DFT results

* rhombohedral perovskite LaAlO<sub>3</sub>, complex of calcium replacing lanthanum and calcium replacing lanthanum: HSE (remark: the host may rearrange around Ca_La–Ca_La(0)) E<sub>b</sub> for (Ca<sub>La</sub>-Ca<sub>La</sub>)[0] from Ca<sub>La</sub>[0] + Ca<sub>La</sub>[0] (energy released on pairing) 0.57 eV